Task: estimate the DFT (PBEsol) result for Ti4Si3Pt (Cmmm) (remark: doubtful: it relaxed to a cell whose proportions differ from the given one's by over 8%).
Answer: mean atomic volume 14.2 Å³/atom

Q: What does GFN1-xTB (tight binding) give for Ga4P2AsSb (P-4m2, tetragonal)?
A: The lowest optical phonon frequency at Γ (imaginary shown as negative) is 40.30 cm-1.

When TaPt (phase not stated) is measured, the band gap is 0 eV (a metal, no gap).
Task: estimate the MS0 result for TaPt intermetallic (P4/mmm, tetragonal).
Answer: theoretical E_g 0.00 eV

Task: estimate the DFT (PBEsol) result for Nb5Pd intermetallic (Cmmm, orthorhombic) (+2% biaxial strain in the (010) plane, other dimensions held).
Answer: lowest optical phonon frequency at Γ (imaginary shown as negative) 97.35 cm-1